Calculated properties

According to MACE-MPA-0 (machine-learned potential), neutral C on the S site (CS) (site 2 of 2) in rhombohedral Y8CSe3S4 (space group R-3m, no. 166) (32-site supercell, all Δμ = 0 relative to the elemental phases) has a defect formation energy of 2.46 eV.

According to HSE06, neutral O in an interstitial position (O_i) in tetragonal Ca2La4As3N2 (space group I4/mmm, no. 139) (33 atoms per supercell) has a density of states within about 0.4 eV of the Fermi level of 0.123 states/eV per atom.

At the PBEsol level, substitutional As on the Se site (AsSe) (5-fold site) in orthorhombic MnSe (space group Amm2, no. 38) (1-in-12 replacement) (remark: doubtful) shows a net spin moment of the cell of 0.258 μB and a largest spin moment on one atom of 3.565 μB.

At the PBEsol level, the (110) surface of MnRu5Al4 (space group P4/mmm) (4.2 Å film) shows a work function of 4.73 eV.

According to PBEsol, the (110) facet of monoclinic MgAg8Sn2 (space group C2/m, no. 12) (film thickness 11.8 Å) has a density of states within about 0.2 eV of the Fermi level of 0.343 states/eV per atom.

According to r2SCAN, substitutional Na on the Gd site (NaGd) in A-type Gd2O3 (doped with 25% sodium) has a net spin moment of the cell of 19 μB and a largest spin moment on one atom of 6.909 μB.

According to r2SCAN, Si substituting for In in Pd2InGa (space group P4/mmm) (1 in 8) has a lattice constant a of 3.086 Å, a lattice constant c of 6.657 Å, a mean distance from the doped site to its 14 nearest neighbours of 2.950 Å and a change in volume per atom of -0.934 %.

At the r2SCAN level, a neutral Zn vacancy (6-fold site) in Zn13Al2 (space group R-3m) (30-atom cell) shows a mean outward shift of the defect site's first shell of neighbours of -0.003 Å and a largest shift of a host atom of 0.021 Å.

According to LDA, substitutional Cl on the S site (ClS) (next to 1 Hg and 3 Zn) in monoclinic HgZnSSe (space group Cm, no. 8) (1-in-9 replacement) (remark: doubtful: it includes the strain energy of another functional's geometry) has a substitution energy of 0.63 eV.

According to HSE06, a sheet of monoclinic SnGeSTe (space group Pm, no. 6) (1L) has a calculated smallest direct gap of 1.284 eV and a hole mass (harmonic mean over directions) of 0.150 m_e.

At the r2SCAN+D3(BJ) level, H substituting for O in AgBO2 (space group I-42d) (1 in 16) shows a calculated widest gap near the Fermi level of 1.826 eV and a calculated gap between filled and empty levels of 0.000 eV.

According to r2SCAN, the (110) surface of RbNa4I5 (space group C2/m) (8.8 Å film) has a calculated band gap of 4.09 eV.